r2SCAN+rVV10 with HSE06 band edges gives interstitial Te in CdBeTe2 in I-42d (in the growth that favours it most) a charge-state -2 formation energy (E<sub>F</sub> at the VB maximum) of 6.83 eV.
r2SCAN+rVV10 with HSE06 band edges gives a BaTiO<sub>3</sub>(100) (Amm2)/BaZnOS(010) (Cmcm) stack a valence band offset (BaTiO<sub>3</sub> relative to BaZnOS) of -0.80 eV and a conduction band offset (BaTiO<sub>3</sub> relative to BaZnOS) of -0.67 eV.
r²SCAN gives Y3Mg3IrCu2 in P-62m an asymmetry parameter of the electric field gradient at Y of 0.28.
r2SCAN+rVV10 gives C<sub>2</sub>H<sub>13</sub>B<sub>11</sub>KNO in C2/m (at T = 300 K) a phononic part of the thermal conductivity for heat flow along the crystallographic a axis of 0.52 W/(m K), a LTC along the b-axis of 0.43 W/(m K) and a κ<sub>L</sub>,c of 0.61 W/(m K).
r²SCAN predicts that Sm<sub>2</sub>Zn(SO<sub>4</sub>)<sub>2</sub>(TeO<sub>3</sub>)<sub>2</sub> in P-1 (at T = 300 K) has a lattice thermal conductivity along the a axis within a single 100 nm grain of 2.1 W/(m K), a κ<sub>L</sub> ∥ b (within one 100 nm grain) of 1.4 W/(m K) and a lattice thermal conductivity along the c axis within a single 100 nm grain of 1.5 W/(m K).
HSE06 with spin–orbit coupling gives holes in MgO (magnesium oxide) in P6<sub>3</sub>/mmc a 600 K Seebeck coefficient when doped to 1e+18 carriers per cubic centimeter of 772 μV/K, a 600 K Seebeck coefficient when doped to 1e+19 carriers per cubic centimeter of 573 μV/K, a 600 K Seebeck coefficient when doped to 1e+20 carriers per cubic centimeter of 377 μV/K and a 600 K Seebeck coefficient when doped to 1e+21 carriers per cubic centimeter of 193 μV/K.
r²SCAN predicts that the 197Au Mössbauer spectrum of YAuAl<sub>3</sub> in I4mm has a quadrupolar splitting for Au of -0.43 mm/s, a principal component of the electric field gradient at the gold site of -4.10 ×10²¹ V/m² and an asymmetry parameter of the electric field gradient at Au of 0.00.
r2SCAN+U shifted to the HSE06 gap gives BaCoF<sub>4</sub> in I4/mcm an ordinary refractive index at 589 nm of 1.52 and a RI at 589 nm (along c) of 1.54.
r²SCAN gives BaGa<sub>2</sub>SiO<sub>6</sub> in C2/c (at T = 300 K) a lattice thermal conductivity (k<sub>L</sub>) of 1.7 W/(m K), an isotopically pure κ<sub>ph</sub> of 1.7 W/(m K), a lattice thermal conductivity at a grain size of 100 nm of 1.6 W/(m K), a lattice thermal diffusivity (D<sub>lat</sub>) of 0.85 mm²/s and a heat-capacity-weighted anharmonic linewidth-to-frequency ratio in percent of 3.5.
r2SCAN+rVV10 with HSE06 band edges predicts that Cl incorporated on the S sublattice in SrSbS<sub>2</sub>F in P-1 (2i position, fractional coordinates 0.22, 0.96, 0.19) (remark: further charges may be stable) has a (-/+) defect level below the bottom of the conduction band of 0.11 eV.
HSE gives holes in TaVO5 in P21/c a maximum PF/τ at 600 K of 19 ×10¹⁰ W/(m K² s) and a maximum PF/τ at 900 K of 21 ×10¹⁰ W/(m K² s).
r2SCAN+rVV10 predicts that Ag<sub>2</sub>CdSnTe<sub>2</sub>Se<sub>2</sub> in Fmm2 has a u<sub>rms</sub>(Se) along a at 298 K of 0.132 Å, a r.m.s. amplitude of vibration of selenium parallel to the b axis at 298 K of 0.171 Å and an rms thermal displacement of Se atoms parallel to c at 298 K of 0.143 Å.
r²SCAN gives the 193Ir Mössbauer spectrum of Sc<sub>8</sub>IrIn<sub>2</sub> in Immm a quadrupolar splitting for Ir of -4.18 mm/s, a principal component of the electric field gradient at the iridium site of -25.0 ×10²¹ V/m² and an asymmetry parameter of the electric field gradient at Ir of 0.72.
r2SCAN with HSE06 band edges predicts that interstitial Zn in Zn2TiO4 in P4322 (in the growth that favours it most) (remark: further charges may be stable) has a defect formation enthalpy with the Fermi energy at midgap of 0.43 eV.
HSE gives Li2CoFeO4 in Imma a largest absolute integrated magnetization in any Fe atomic sphere of 4.02 μ_B and a largest absolute integrated magnetization in any O atomic sphere of 0.22 μ_B.
r2SCAN with spin–orbit coupling gives Mg<sub>2</sub>Fe<sub>3</sub>Sn in R-3m a magnetocrystalline anisotropy constant of -1.91 MJ/m³ and a magneto-crystalline anisotropy energy E<sub>MCA</sub> of -0.39 meV per magnetic atom.
r2SCAN with spin–orbit coupling predicts that LaCo<sub>3</sub> in R-3m has a magnetocrystalline anisotropy constant of 0.10 MJ/m³ and a magneto-crystalline anisotropy energy E<sub>MCA</sub> of 0.015 meV per magnetic atom.
r²SCAN gives SrIr<sub>2</sub>CuGa<sub>4</sub> in R-3m a magnitude of the Ir quadrupole coupling constant of 124 MHz and a highest nuclear quadrupole resonance frequency of iridium of 61.9 MHz.
r2SCAN with spin–orbit coupling gives Fe<sub>2</sub>Ni<sub>9</sub>Pd in P4/mmm a magnetocrystalline anisotropy constant of 0.0086 MJ/m³ and a magneto-crystalline anisotropy energy E<sub>MCA</sub> of 0.0006 meV per magnetic atom.
r2SCAN with HSE06 band edges gives Mn on Cu's site in Sr2CuGaO3S in P4/nmm (in the growth that favours it most) (remark: further charges may be stable) a charge-state +1 formation energy (E<sub>F</sub> at the VB maximum) of 1.04 eV.
r2SCAN with spin–orbit coupling gives VCr<sub>2</sub>Pd<sub>9</sub> in P4/mmm a chromium orbital moment m<sub>orb</sub> for S ∥ c of 0.011 μ_B, a V orbital magnetic moment (spin quantization axis along a) of 0.004 μ_B and a Cr orbital magnetic moment (spin quantization axis along a) of 0.010 μ_B.
r2SCAN+rVV10 predicts that Tl<sub>2</sub>NpS<sub>2</sub>Cl<sub>2</sub> in C2/m has a net magnetic moment μ of 0.00 μB per atom.
HSE06 with spin–orbit coupling predicts that holes in monoclinic strontium carbide has a 300 K Seebeck coefficient when doped to 1e+18 carriers per cubic centimeter of 760 μV/K, a 300 K Seebeck coefficient when doped to 1e+19 carriers per cubic centimeter of 562 μV/K, a 300 K Seebeck coefficient when doped to 1e+20 carriers per cubic centimeter of 364 μV/K and a 300 K Seebeck coefficient when doped to 1e+21 carriers per cubic centimeter of 176 μV/K.
r2SCAN with hybrid band edges gives the amorphous Ba<sub>0.8</sub>La<sub>0.2</sub>O<sub>1.1</sub>/Si interface (remark: a learned potential made the glass; this method failed its lab check) a conduction band offset (barrier for electrons) of 1.296 eV.
r2SCAN+U gives Na<sub>5</sub>Ni<sub>6</sub>O<sub>12</sub> in P1 an average volume per atom of 10.1 Å³ per atom.
r²SCAN predicts that YCu<sub>2</sub>As<sub>2</sub>O<sub>4</sub>Se<sub>2</sub> in C2/m has a daylight transmission at 10 nm thickness of 58 %.
HSE06 with spin–orbit coupling predicts that the junction between InAs<sub>0.6875</sub>Sb<sub>0.3125</sub> and GaSb, pseudomorphic on GaSb(001) has a conduction band offset (GaSb relative to InAs<sub>0.6875</sub>Sb<sub>0.3125</sub>) of 0.730 eV and a theoretical bandgap of InAs<sub>0.6875</sub>Sb<sub>0.3125</sub> of 0.097 eV.
r2SCAN+rVV10 predicts that Ba6Pt2As in C2/m has a principal component of the electric field gradient at the arsenic site of 3.01 ×10²¹ V/m², an asymmetry parameter of the electric field gradient at As of 0.24, a magnitude of the As quadrupole coupling constant of 22.6 MHz and a highest nuclear quadrupole resonance frequency of arsenic of 11.4 MHz.
r²SCAN predicts that W<sub>5</sub>Sb<sub>4</sub> in I4/m has a bulk elastic modulus of 92 GPa.
r2SCAN with HSE06 band edges gives Nb on Zr's site in Lu4Zr3O12 in P1 (site 1a at 0.39 0.69 0.86, in the growth that favours it most) a charge-state +1 formation energy (E<sub>F</sub> at the VB maximum) of -3.82 eV, a charge-state 0 formation energy (E<sub>F</sub> at the VB maximum) of 0.35 eV, a charge-state -1 formation energy (E<sub>F</sub> at the VB maximum) of 5.34 eV, a charge-state -2 formation energy (E<sub>F</sub> at the VB maximum) of 10.64 eV and a charge-state -3 formation energy (E<sub>F</sub> at the VB maximum) of 16.00 eV.
HSE06 with spin–orbit coupling predicts that TiRuRhGa in F-43m has an intrinsic conductivity normalised by the relaxation time τ at 300 K of 0.93 ×10¹⁸ per Ω m s, an intrinsic conductivity normalised by the relaxation time τ at 600 K of 5.7 ×10¹⁸ per Ω m s and an intrinsic conductivity normalised by the relaxation time τ at 900 K of 13 ×10¹⁸ per Ω m s.
r²SCAN predicts that CaYMgZn in P4mm has a magnitude of the Zn quadrupole coupling constant of 0.613 MHz and a highest nuclear quadrupole resonance frequency of zinc of 0.184 MHz.